Computed values

Formula; Space group; Method; Result
lanthanum tetraphosphate; C2/c; r2SCAN; "average on-site IFC (La) 206 N/m; average on-site IFC (P) 1024 N/m; average on-site IFC (O) 366 N/m"
ScCoB₄; Pbam; r2SCAN; "average on-site IFC (Sc) 174 N/m; average on-site IFC (Co) 249 N/m; average on-site IFC (B) 283 N/m"